Simulation summary

| Crystal | Symmetry | System | Theory | Remark | Result |
|---|---|---|---|---|---|
| cubic AsGa | - | complex formed by nitrogen incorporated on the arsenic sublattice and an arsenic monovacancy, spin magnetic moments of 1 and 0 μB in charge states 0 and -1, respectively, metastable in charge state 0 | DD-r2SCAN | one charge is never the lowest (negative U); one vibration describes it poorly; such values missed their lab check | energy of the effective phonon mode at charge 0, 1D configuration coordinate for the 0/-1 transition 10 meV; electron–phonon coupling strength (Huang–Rhys factor) in charge state -1, from the geometry of charge state 0 44; energy of the effective phonon mode at charge -1, 1D configuration coordinate for the 0/-1 transition 12 meV |
| 3C-CSi | F-43m | aluminum incorporated on the silicon sublattice, μ_tot(q = 0) = 1 μB, μ_tot(q = -1) = 0 μB | HISS | such values missed their lab check | energy of the effective phonon mode at charge 0, 1D configuration coordinate for the 0/-1 transition 56 meV; relaxation energy in charge state -1, from the equilibrium geometry of charge state 0 0.56 eV; electron–phonon coupling strength (Huang–Rhys factor) in charge state -1, from the geometry of charge state 0 7.1; energy of the effective phonon mode at charge -1, 1D configuration coordinate for the 0/-1 transition 74 meV; emission FWHM at 0 K for electron capture in charge state 0 0.51 eV |